Computed values

Crystal & Case & Functional & Remark & Result \\
\hline
a-InGaZnO (In:Ga:Zn = 10:1:1) & In atom (bonded to 5 O and 1 H; to 5 O without the defect; 1.98 Å from the defect) at interstitial H (charge -1; as H on metal; nearest metals In at 1.8 Å, In at 2.0 Å, Ga at 3.2 Å, In at 3.3 Å and Zn at 3.5 Å) & LAK on r²SCAN geometries & such values missed their lab check, which had only other elements; a learned potential made the glass; usually not the lowest form at this charge & ¹¹⁵In nuclear quadrupole coupling constant (C_Q) -154 MHz \\
amorphous InGaZnO4 (cooled at 3 K/ps) & In atom (neighbours O at 2.01, 2.03 and 2.16 Å; H at 1.84 Å; nearest metal Zn at 3.27 Å; 1.84 Å from the defect) at an O vacancy holding two H (charge +2; as one H on metal and a hydroxyl; the missing O was bonded to 2 In and 1 Zn; nearest metals In at 2.1 Å, Zn at 2.1 Å, In at 2.2 Å, Ga at 2.9 Å and Zn at 3.4 Å) & r2SCAN & such values missed their lab check, which had only other elements; a learned potential made the glass & ¹¹⁵In nuclear quadrupole coupling constant (C_Q) -255 MHz; EFG asymmetry parameter η 0.88 \\